First-principles data

1. MgHf2O5 (magnesium hafnium oxide) (Cmcm, no. 63), +1% (010) biaxial strain, out-of-plane dimension fixed: PBEsol (remark: doubtful) CBM effective mass 0.47 m_e
2. ScTaO4 (scandium tantalum oxide) (Pc, no. 7): PBEsol CBM effective mass 1.22 m_e
3. Lu2Te3 (lutetium telluride) (R-3c, no. 167): PBEsol CBM effective mass 0.43 m_e
4. SnMg2GeN4 (Pc, no. 7), -1% (001) biaxial strain: mBJ CBM effective mass 0.30 m_e
5. ordered Rb0.6Na0.4Br (I4/mmm, no. 139), +3% (001) biaxial strain: PBE CBM effective mass 0.40 m_e
6. Mg2PCl (P3m1, no. 156): PBE+D3+SOC CBM effective mass 0.25 m_e
7. Ge3HfO8 (Immm, no. 71), under uniaxial strain of -0.75% in the [010] direction: PBE CBM effective mass 0.24 m_e
8. Sn2GeSiO8 (Pm): LDA CBM effective mass 0.24 m_e
9. Pb7S6Se (C2/m): PBE (remark: doubtful) CBM effective mass 0.15 m_e
10. ordered Sn0.2Si0.8C (P3m1, no. 156), under uniaxial strain of -2% in the [1-100] direction: PBE CBM effective mass 0.37 m_e
11. Rb3BrI2 (P4/mmm, no. 123): PBEsol CBM effective mass 0.29 m_e
12. HgInAsS3 (Cc, no. 9): PBE CBM effective mass 0.60 m_e
13. AsNbO4 (Pmn21, no. 31): PBE CBM effective mass 1.70 m_e
14. Ba2SrTi3O9 (Cm), -1% biaxial strain in the (001) plane: PBE CBM effective mass 1.06 m_e
15. SnZrGeSi3N8 (R3m, no. 160): r²SCAN CBM effective mass 0.23 m_e
16. MgFBr (P63/mmc): optB88-vdW CBM effective mass 0.38 m_e
17. Gd2GaAlO6 (gadolinium gallium aluminum oxide) (R-3, no. 148): PBEsol+U CBM effective mass 0.48 m_e
18. ordered CuI0.25Cl0.75 (P-43m, no. 215), -3% (111) biaxial strain: GFN1-xTB (tight binding) CBM effective mass 0.33 m_e
19. ordered Hf0.5Ti0.5O2 (Pmmm, no. 47): PBEsol (remark: doubtful) CBM effective mass 0.94 m_e
20. SnGeSi2O8 (Imm2), -1% biaxial strain in the (010) plane: LDA CBM effective mass 0.33 m_e
21. Na2BiSbO6 (R3), +1% biaxial strain in the (0001) plane: PBE CBM effective mass 0.42 m_e
22. intermetallic FeGa3 (P42/mnm, no. 136): r²SCAN CBM effective mass 0.95 m_e
23. cotunnite (PbCl2) (Pnma), +3.6% biaxial strain in the (010) plane, other dimensions held: PBEsol CBM effective mass 1.09 m_e
24. AlN (aluminum nitride) (P-6m2, no. 187): LDA CBM effective mass 0.22 m_e
25. CaMnSe2 (calcium manganese selenide) (I41/amd, no. 141): PBE CBM effective mass 0.64 m_e
26. SnWO5 (tin tungsten oxide) (I4mm, no. 107): r2SCAN+rVV10 CBM effective mass 1.34 m_e
27. Sc2GaAlO6 (Cm): LDA CBM effective mass 0.60 m_e
28. BiS2 (bismuth sulfide) (C2/m, no. 12), under uniaxial strain of +0.8% in the [100] direction: PBEsol CBM effective mass 0.35 m_e
29. Pb2HfTiO6 (lead hafnium titanium oxide) (P4mm, no. 99), -0.8% (110) biaxial strain: PBEsol (remark: doubtful) CBM effective mass 0.92 m_e
30. ordered Ge0.5Si0.5O2 (C2, no. 5): PBE CBM effective mass 0.65 m_e
31. thiogallate-type Al2CdS4: PBEsol CBM effective mass 0.26 m_e
32. PtSnS2Se2, atomically thin sheet, uniaxial ΔL/L_0 = +2% along the in-plane direction orthogonal to a shortest lattice vector: rev-vdW-DF2 CBM effective mass 0.50 m_e